Relaxed structures from a DFT study of these cases:
- a 2-atom W cluster on bare Ge(100), with buckled dimers (p(2×2))
- a single W adatom on bare Ge(100), with buckled dimers (p(2×2))
- a 3-atom W cluster on bare Ge(100), with buckled dimers (p(2×2))

They can include metastable forms and reference structures, such as a clean host or a free molecule. Learned potentials proposed many of the starting structures, and made any amorphous part.

A slab (Ge56H16W), relaxed in r2SCAN+rVV10 with the first 32 atoms held:
73
Lattice="11.3135 0 0 0 11.3135 0 0 0 28.2" pbc="T T F"
H 3.683 0.842 2.007
H 9.322 0.855 2
H 4.815 1.974 2.007
H 10.459 1.992 2
H 0.855 3.665 2
H 6.499 3.683 2.007
H 1.992 4.802 2
H 7.63 4.815 2.007
H 3.665 6.512 2
H 9.34 6.499 2.007
H 4.802 7.648 2
H 10.472 7.63 2.007
H 0.842 9.34 2.007
H 6.512 9.322 2
H 1.974 10.472 2.007
H 7.648 10.459 2
Ge 2.828 0 2.938
Ge 8.485 0 2.938
Ge 0 2.828 2.938
Ge 5.657 2.828 2.938
Ge 2.828 5.657 2.938
Ge 8.485 5.657 2.938
Ge 0 8.485 2.938
Ge 5.657 8.485 2.938
Ge 1.414 1.414 4.352
Ge 7.071 1.414 4.352
Ge 4.243 4.242 4.352
Ge 9.899 4.242 4.352
Ge 1.414 7.071 4.352
Ge 7.071 7.071 4.352
Ge 4.243 9.899 4.352
Ge 9.899 9.899 4.352
Ge 8.5 2.812 5.745
Ge 5.621 5.689 5.744
Ge 11.292 0.021 5.768
Ge 2.791 2.857 5.782
Ge 0.066 5.6 5.757
Ge 2.825 8.491 5.784
Ge 8.45 8.527 5.762
Ge 5.701 11.262 5.764
Ge 9.885 7.025 7.025
Ge 4.328 1.463 7.058
Ge 7.094 4.289 7.052
Ge 9.877 1.428 7.229
Ge 4.219 7.052 7.239
Ge 1.438 9.973 7.156
Ge 1.427 4.243 7.321
Ge 7.073 9.888 7.301
Ge 5.705 2.911 8.44
Ge 8.486 5.66 8.468
Ge 11.191 8.273 8.632
Ge 8.5 0.018 8.713
Ge 11.219 2.864 8.712
Ge 5.698 8.374 8.702
Ge 2.84 5.679 8.775
Ge 3.319 0.346 8.951
W 1.467 9.97 9.624
Ge 1.141 1.183 10.03
Ge 6.923 1.408 10.012
Ge 4.379 4.209 10.05
Ge 9.896 4.423 10.072
Ge 7.092 6.901 10.081
Ge 3.919 9.413 10.057
Ge 10.083 10.023 10.141
Ge 1.431 7.14 10.229
Ge 7.736 3.548 10.847
Ge 9.264 7.825 10.813
Ge 3.252 2.141 10.899
Ge 4.948 0.284 11.085
Ge 6.054 5.212 11.686
Ge 10.894 6.11 11.703
Ge 2.362 8.773 11.966
Ge 0.542 10.708 11.986

A slab (Ge56H16W), relaxed in PBEsol with the first 32 atoms held:
73
Lattice="11.3135 0 0 0 11.3135 0 0 0 28.2" pbc="T T F"
H 3.683 0.842 2.007
H 9.322 0.855 2
H 4.815 1.974 2.007
H 10.459 1.992 2
H 0.855 3.665 2
H 6.499 3.683 2.007
H 1.992 4.802 2
H 7.63 4.815 2.007
H 3.665 6.512 2
H 9.34 6.499 2.007
H 4.802 7.648 2
H 10.472 7.63 2.007
H 0.842 9.34 2.007
H 6.512 9.322 2
H 1.974 10.472 2.007
H 7.648 10.459 2
Ge 2.828 0 2.938
Ge 8.485 0 2.938
Ge 0 2.828 2.938
Ge 5.657 2.828 2.938
Ge 2.828 5.657 2.938
Ge 8.485 5.657 2.938
Ge 0 8.485 2.938
Ge 5.657 8.485 2.938
Ge 1.414 1.414 4.352
Ge 7.071 1.414 4.352
Ge 4.243 4.242 4.352
Ge 9.899 4.242 4.352
Ge 1.414 7.071 4.352
Ge 7.071 7.071 4.352
Ge 4.243 9.899 4.352
Ge 9.899 9.899 4.352
Ge 5.621 5.687 5.749
Ge 11.297 0.016 5.777
Ge 8.499 2.812 5.751
Ge 2.784 2.866 5.781
Ge 0.072 5.594 5.764
Ge 2.822 8.495 5.791
Ge 8.45 8.529 5.765
Ge 5.705 11.259 5.765
Ge 4.317 1.459 7.05
Ge 9.882 7.019 7.03
Ge 7.085 4.279 7.07
Ge 9.88 1.43 7.235
Ge 4.219 7.053 7.244
Ge 1.43 9.96 7.186
Ge 1.429 4.244 7.343
Ge 7.079 9.892 7.31
Ge 5.693 2.891 8.466
Ge 8.485 5.654 8.485
Ge 8.5 0.026 8.724
Ge 11.214 2.862 8.732
Ge 11.16 8.24 8.694
Ge 5.719 8.36 8.705
Ge 2.848 5.684 8.797
Ge 3.296 0.322 8.936
W 1.456 9.95 9.65
Ge 6.915 1.393 10.044
Ge 3.895 9.355 10.044
Ge 1.113 1.16 10.061
Ge 4.385 4.211 10.08
Ge 9.909 4.437 10.1
Ge 7.099 6.895 10.106
Ge 10.101 10.063 10.169
Ge 1.457 7.149 10.279
Ge 7.719 3.566 10.828
Ge 9.282 7.838 10.823
Ge 3.254 2.119 10.892
Ge 4.926 0.239 11.063
Ge 6.053 5.219 11.721
Ge 10.903 6.121 11.744
Ge 2.359 8.805 12.008
Ge 0.543 10.721 12.023

A slab (Ge56H16W), relaxed in rev-vdW-DF2 with the first 32 atoms held:
73
Lattice="11.3135 0 0 0 11.3135 0 0 0 28.2" pbc="T T F"
H 3.683 0.842 2.007
H 9.322 0.855 2
H 4.815 1.974 2.007
H 10.459 1.992 2
H 0.855 3.665 2
H 6.499 3.683 2.007
H 1.992 4.802 2
H 7.63 4.815 2.007
H 3.665 6.512 2
H 9.34 6.499 2.007
H 4.802 7.648 2
H 10.472 7.63 2.007
H 0.842 9.34 2.007
H 6.512 9.322 2
H 1.974 10.472 2.007
H 7.648 10.459 2
Ge 2.828 0 2.938
Ge 8.485 0 2.938
Ge 0 2.828 2.938
Ge 5.657 2.828 2.938
Ge 2.828 5.657 2.938
Ge 8.485 5.657 2.938
Ge 0 8.485 2.938
Ge 5.657 8.485 2.938
Ge 1.414 1.414 4.352
Ge 7.071 1.414 4.352
Ge 4.243 4.242 4.352
Ge 9.899 4.242 4.352
Ge 1.414 7.071 4.352
Ge 7.071 7.071 4.352
Ge 4.243 9.899 4.352
Ge 9.899 9.899 4.352
Ge 11.305 0.009 5.81
Ge 8.496 2.813 5.776
Ge 2.79 2.856 5.818
Ge 0.068 5.599 5.792
Ge 5.625 5.684 5.779
Ge 2.814 8.504 5.828
Ge 8.449 8.529 5.79
Ge 5.7 11.265 5.798
Ge 4.319 1.451 7.142
Ge 7.095 4.282 7.133
Ge 9.88 7.028 7.089
Ge 9.88 1.428 7.277
Ge 4.218 7.052 7.291
Ge 1.445 9.982 7.275
Ge 1.432 4.247 7.385
Ge 7.084 9.898 7.356
Ge 5.705 2.903 8.563
Ge 8.49 5.661 8.581
Ge 8.502 0.03 8.802
Ge 11.211 2.872 8.789
Ge 11.158 8.259 8.774
Ge 5.731 8.355 8.769
Ge 2.845 5.682 8.871
Ge 3.358 0.315 9.095
W 1.457 9.96 9.768
Ge 1.136 1.182 10.125
Ge 3.876 9.287 10.145
Ge 6.914 1.379 10.166
Ge 4.374 4.216 10.197
Ge 9.916 4.428 10.216
Ge 7.087 6.895 10.229
Ge 10.076 10.055 10.297
Ge 1.423 7.114 10.383
Ge 7.723 3.549 10.998
Ge 9.276 7.825 10.999
Ge 3.249 2.124 11.083
Ge 4.953 0.189 11.272
Ge 6.019 5.238 11.89
Ge 10.918 6.072 11.93
Ge 2.37 8.754 12.154
Ge 0.557 10.734 12.162

A slab (Ge56H16W2), relaxed in r2SCAN+rVV10 with the first 32 atoms held:
74
Lattice="11.3135 0 0 0 11.3135 0 0 0 28.2" pbc="T T F"
H 3.683 0.842 2.007
H 9.322 0.855 2
H 4.815 1.974 2.007
H 10.459 1.992 2
H 0.855 3.665 2
H 6.499 3.683 2.007
H 1.992 4.802 2
H 7.63 4.815 2.007
H 3.665 6.512 2
H 9.34 6.499 2.007
H 4.802 7.648 2
H 10.472 7.63 2.007
H 0.842 9.34 2.007
H 6.512 9.322 2
H 1.974 10.472 2.007
H 7.648 10.459 2
Ge 2.828 0 2.938
Ge 8.485 0 2.938
Ge 0 2.828 2.938
Ge 5.657 2.828 2.938
Ge 2.828 5.657 2.938
Ge 8.485 5.657 2.938
Ge 0 8.485 2.938
Ge 5.657 8.485 2.938
Ge 1.414 1.414 4.352
Ge 7.071 1.414 4.352
Ge 4.243 4.242 4.352
Ge 9.899 4.242 4.352
Ge 1.414 7.071 4.352
Ge 7.071 7.071 4.352
Ge 4.243 9.899 4.352
Ge 9.899 9.899 4.352
Ge 8.493 2.814 5.726
Ge 5.636 5.679 5.726
Ge 5.68 11.304 5.741
Ge 0.01 0.003 5.777
Ge 2.833 2.754 5.826
Ge 0.016 5.651 5.779
Ge 2.813 8.503 5.776
Ge 8.478 8.519 5.763
Ge 6.981 4.168 7.045
Ge 9.802 7.018 7.143
Ge 4.166 1.148 7.248
Ge 9.893 1.446 7.188
Ge 1.431 4.248 7.221
Ge 4.267 7.096 7.17
Ge 1.403 9.905 7.233
Ge 7.091 9.922 7.197
Ge 5.579 2.741 8.416
Ge 8.342 5.566 8.452
Ge 8.441 0.101 8.642
Ge 11.205 2.957 8.627
Ge 2.871 5.684 8.609
Ge 5.553 8.634 8.596
Ge 3.807 10.514 9.007
Ge 10.719 7.95 9.229
Ge 1.298 1.219 9.699
W 1.319 9.924 9.703
Ge 4.267 4.16 9.937
Ge 7.07 1.645 10.01
Ge 7.144 7.216 9.989
Ge 1.681 7.311 10.021
Ge 9.76 4.379 10.063
Ge 10.032 10.195 10.06
Ge 6.406 5.028 10.81
Ge 5.19 0.422 11.041
Ge 3.105 2.426 11.283
Ge 10.94 6.285 11.252
Ge 9.081 8.155 11.376
Ge 3.195 8.709 11.421
W 2.823 11.256 11.354
Ge 0.03 0.251 11.727
Ge 8.071 3.31 11.655
Ge 1.217 9.665 12.766

A slab (Ge56H16W2), relaxed in r2SCAN+rVV10 with the first 32 atoms held:
74
Lattice="11.3135 0 0 0 11.3135 0 0 0 28.2" pbc="T T F"
H 3.683 0.842 2.007
H 9.322 0.855 2
H 4.815 1.974 2.007
H 10.459 1.992 2
H 0.855 3.665 2
H 6.499 3.683 2.007
H 1.992 4.802 2
H 7.63 4.815 2.007
H 3.665 6.512 2
H 9.34 6.499 2.007
H 4.802 7.648 2
H 10.472 7.63 2.007
H 0.842 9.34 2.007
H 6.512 9.322 2
H 1.974 10.472 2.007
H 7.648 10.459 2
Ge 2.828 0 2.938
Ge 8.485 0 2.938
Ge 0 2.828 2.938
Ge 5.657 2.828 2.938
Ge 2.828 5.657 2.938
Ge 8.485 5.657 2.938
Ge 0 8.485 2.938
Ge 5.657 8.485 2.938
Ge 1.414 1.414 4.352
Ge 7.071 1.414 4.352
Ge 4.243 4.242 4.352
Ge 9.899 4.242 4.352
Ge 1.414 7.071 4.352
Ge 7.071 7.071 4.352
Ge 4.243 9.899 4.352
Ge 9.899 9.899 4.352
Ge 8.466 2.847 5.747
Ge 5.601 5.712 5.729
Ge 11.283 0.03 5.752
Ge 2.825 2.82 5.769
Ge 0.048 5.616 5.77
Ge 2.799 8.514 5.807
Ge 8.494 8.489 5.77
Ge 5.697 11.265 5.77
Ge 7.027 4.287 7.05
Ge 4.272 1.386 7.114
Ge 9.928 7.042 7.114
Ge 9.869 1.444 7.178
Ge 4.223 7.09 7.232
Ge 1.348 9.966 7.208
Ge 1.464 4.232 7.251
Ge 7.082 9.85 7.252
Ge 5.63 2.911 8.423
Ge 8.402 5.683 8.423
Ge 0.029 2.876 8.696
Ge 2.848 5.674 8.698
Ge 5.64 8.465 8.698
Ge 8.438 11.285 8.697
Ge 3.01 0.529 9.03
Ge 10.785 8.304 9.029
W 1.083 10.23 9.645
W 10.679 0.635 9.695
Ge 6.891 1.434 9.953
Ge 4.372 4.265 10.034
Ge 9.88 4.423 9.953
Ge 7.049 6.942 10.034
Ge 1.442 7.135 10.104
Ge 4.179 9.871 10.104
Ge 7.753 3.561 10.787
Ge 3.401 2.141 10.878
Ge 9.174 7.912 10.878
Ge 1.195 1.141 11.36
Ge 10.173 10.118 11.36
Ge 5.169 0.453 11.485
Ge 10.861 6.144 11.485
Ge 2.648 8.666 11.543
Ge 6.072 5.241 11.659
Ge 1.06 10.254 12.543

A slab (Ge56H16W2), relaxed in PBEsol with the first 32 atoms held:
74
Lattice="11.3135 0 0 0 11.3135 0 0 0 28.2" pbc="T T F"
H 3.683 0.842 2.007
H 9.322 0.855 2
H 4.815 1.974 2.007
H 10.459 1.992 2
H 0.855 3.665 2
H 6.499 3.683 2.007
H 1.992 4.802 2
H 7.63 4.815 2.007
H 3.665 6.512 2
H 9.34 6.499 2.007
H 4.802 7.648 2
H 10.472 7.63 2.007
H 0.842 9.34 2.007
H 6.512 9.322 2
H 1.974 10.472 2.007
H 7.648 10.459 2
Ge 2.828 0 2.938
Ge 8.485 0 2.938
Ge 0 2.828 2.938
Ge 5.657 2.828 2.938
Ge 2.828 5.657 2.938
Ge 8.485 5.657 2.938
Ge 0 8.485 2.938
Ge 5.657 8.485 2.938
Ge 1.414 1.414 4.352
Ge 7.071 1.414 4.352
Ge 4.243 4.242 4.352
Ge 9.899 4.242 4.352
Ge 1.414 7.071 4.352
Ge 7.071 7.071 4.352
Ge 4.243 9.899 4.352
Ge 9.899 9.899 4.352
Ge 5.602 5.712 5.735
Ge 11.29 0.023 5.765
Ge 2.824 2.824 5.77
Ge 8.471 2.842 5.764
Ge 0.05 5.614 5.772
Ge 2.796 8.517 5.809
Ge 8.489 8.49 5.77
Ge 5.7 11.264 5.772
Ge 4.261 1.377 7.114
Ge 7.024 4.288 7.068
Ge 9.935 7.052 7.113
Ge 9.876 1.432 7.202
Ge 4.219 7.092 7.232
Ge 1.356 9.957 7.233
Ge 1.465 4.234 7.261
Ge 7.077 9.848 7.261
Ge 5.62 2.903 8.447
Ge 8.407 5.694 8.445
Ge 0.054 2.869 8.73
Ge 2.833 5.697 8.709
Ge 5.614 8.479 8.707
Ge 8.443 11.255 8.732
Ge 2.959 0.573 9.038
Ge 10.74 8.353 9.038
W 10.697 0.615 9.672
W 1.107 10.206 9.681
Ge 6.884 1.415 9.981
Ge 4.374 4.299 10.045
Ge 9.895 4.43 9.977
Ge 7.013 6.939 10.045
Ge 1.433 7.202 10.097
Ge 4.107 9.877 10.095
Ge 7.74 3.572 10.769
Ge 3.388 2.178 10.889
Ge 9.135 7.922 10.89
Ge 1.186 1.126 11.369
Ge 10.186 10.125 11.37
Ge 5.116 0.45 11.472
Ge 10.861 6.192 11.474
Ge 2.669 8.643 11.622
Ge 6.072 5.242 11.685
Ge 1.059 10.252 12.58

A slab (Ge56H16W2), relaxed in rev-vdW-DF2 with the first 32 atoms held:
74
Lattice="11.3135 0 0 0 11.3135 0 0 0 28.2" pbc="T T F"
H 3.683 0.842 2.007
H 9.322 0.855 2
H 4.815 1.974 2.007
H 10.459 1.992 2
H 0.855 3.665 2
H 6.499 3.683 2.007
H 1.992 4.802 2
H 7.63 4.815 2.007
H 3.665 6.512 2
H 9.34 6.499 2.007
H 4.802 7.648 2
H 10.472 7.63 2.007
H 0.842 9.34 2.007
H 6.512 9.322 2
H 1.974 10.472 2.007
H 7.648 10.459 2
Ge 2.828 0 2.938
Ge 8.485 0 2.938
Ge 0 2.828 2.938
Ge 5.657 2.828 2.938
Ge 2.828 5.657 2.938
Ge 8.485 5.657 2.938
Ge 0 8.485 2.938
Ge 5.657 8.485 2.938
Ge 1.414 1.414 4.352
Ge 7.071 1.414 4.352
Ge 4.243 4.242 4.352
Ge 9.899 4.242 4.352
Ge 1.414 7.071 4.352
Ge 7.071 7.071 4.352
Ge 4.243 9.899 4.352
Ge 9.899 9.899 4.352
Ge 11.297 0.017 5.807
Ge 2.828 2.825 5.791
Ge 8.472 2.841 5.799
Ge 0.053 5.612 5.8
Ge 5.607 5.707 5.772
Ge 2.803 8.511 5.843
Ge 8.488 8.485 5.792
Ge 5.701 11.26 5.801
Ge 7.031 4.282 7.138
Ge 4.25 1.372 7.164
Ge 9.941 7.062 7.163
Ge 9.886 1.428 7.275
Ge 1.483 4.242 7.312
Ge 4.223 7.09 7.297
Ge 7.072 9.83 7.313
Ge 1.366 9.948 7.302
Ge 5.621 2.893 8.543
Ge 8.42 5.692 8.543
Ge 0.076 2.861 8.799
Ge 2.824 5.715 8.808
Ge 5.598 8.49 8.808
Ge 8.452 11.238 8.799
Ge 2.892 0.596 9.087
Ge 10.72 8.419 9.085
W 1.076 10.238 9.787
W 10.662 0.652 9.868
Ge 6.884 1.386 10.102
Ge 9.928 4.428 10.102
Ge 4.361 4.295 10.172
Ge 7.019 6.953 10.172
Ge 1.351 7.157 10.235
Ge 4.155 9.963 10.233
Ge 7.766 3.547 10.911
Ge 3.461 2.12 11.024
Ge 9.194 7.853 11.022
Ge 1.177 1.213 11.539
Ge 10.101 10.136 11.539
Ge 2.6 8.714 11.674
Ge 5.23 0.416 11.786
Ge 6.068 5.246 11.84
Ge 10.897 6.083 11.786
Ge 1.01 10.303 12.743
